DFT results

Compound, System, Method, Remark, Result
α-cristobalite SiO2(101) with 4.9 NH2 per nm², "etch step (*O)3Si(NH2) + HF(g) + HF(g) → (*O)2SiF(NH2) + *OH + HF(g) (HF breaking the Si-O back bond, with a second HF as the proton's relay), 1.63 nm² cell", r2SCAN+rVV10, "this method missed its lab check on barriers; a better way to the gas may need less; a higher saddle may lie on the way; the surface is metastable, as it has a lower form", "overall activation energy (maximum energy rise from any state to any later state, desorption included) 1.88 eV"
amorphous indium gallium zinc oxide with an atomic ratio of In:Ga:Zn = 2:1:2, "O atom (bonded to 1 In, 1 Ga and 2 Zn; 3.17 Å from the defect) at an O vacancy with one H 2.3 Å away (charge -1; as H on metal; the missing O was bonded to 2 In and 1 Zn; the metals nearest to the vacant site are In at 1.6 Å, In at 1.8 Å, Zn at 2.3 Å, Zn at 2.8 Å and Zn at 3.3 Å)", DFT (r2SCAN), "not checked against measurements; a learned potential made the glass; metals trap two of the electrons, and in HSE06 such forms are almost never as stable as charge +1; without the cell's charged background, about 0.2 eV higher per unit of positive charge; with the core hole its sign may differ", "O 1s binding energy shift in the initial-state approximation, relative to the O mean in the pristine film 0.69 eV; initial-state O 1s core-level binding energy shift relative to the same atom in the defect-free structure 0.20 eV"
reaction Al(N(CH3)2)(C2H5)2* → Al(N(CH3)2)(C2H5)* + C2H5* on Al-terminated D023-ZrAl3(110), -, harmonic transition-state theory on r2SCAN+rVV10//rev-vdW-DF2, the same calculation in rev-vdW-DF2 missed its lab check on barriers, "log10(k_f/s⁻¹) at 200 °C 11.0; log10(k_f/s⁻¹) at 300 °C 11.5; log10(k_f/s⁻¹) at 400 °C 11.8; log₁₀(k_−1/s⁻¹), reverse step, per site with θ = 1 for each reacting adsorbate, T = 300 °C 9.5; log10 of the reaction probability per gas-surface collision at 300 °C 0.0"
reaction AlCpI2* → AlI2* + (Cp)* on Al/Rh-terminated RhAl(110), -, harmonic transition-state theory on r2SCAN+rVV10//rev-vdW-DF2, "the same calculation in rev-vdW-DF2 missed its lab check on barriers; an adsorbate's ring lies on the surface, and has nearly left its metal; the barrier may be far too high, as the path may not begin at the reactant's lowest pose; only an estimate, as no saddle converged", log10(k_f/s⁻¹) at 200 °C 9.0; log10(k_f/s⁻¹) at 300 °C 9.6; log10(k_f/s⁻¹) at 400 °C 10.1